Calculated properties

Task: estimate the r²SCAN on HSE06 geometries result for a Mo_{Si} center in 3C-SiC (3C polytype, charge 0, spin 1, about Td symmetry, nucleus: Si with 4 C at 1.89 Å, 4.36 Å from the atom with the most spin, mean of 6 alike).
Answer: Voronoi spin population of the atom 0.000 electrons

Q: What does PBEsol on HSE06 geometries give for a Sr_{Hf} center in HfO2 (Pca21) (charge -1, spin 1/2, about C1 symmetry, nucleus: Hf with 7 O at 2.02 to 2.24 Å, 2.08 Å from the atom with the most spin) (remark: this charge is never the stable one; the electron may be partly the host's own)?
A: The Voronoi spin population of the atom is -0.009 electrons.